Computed values

compound & symmetry & system & method & remark & surface energy [J/m²] \\
\hline
(110) AlN surface & F-43m & 14.0 Å film & r2SCAN+D3(BJ) & doubtful: it includes the strain energy of another functional's geometry & 2.70 \\
(110) Nb₂RuPt surface & P4/mmm & 8.1 Å film & LDA & doubtful: it includes the strain energy of another functional's geometry & 2.92 \\
(11-20) SnSi₂CGe₂ surface & P3m1 & 7.6 Å film & GGA-PBEsol & - & 1.15 \\
(010) FeCoB₂ surface & Pmc2₁ & 11.7 Å film & PET-OMat-S (machine-learned potential) & - & 2.94 \\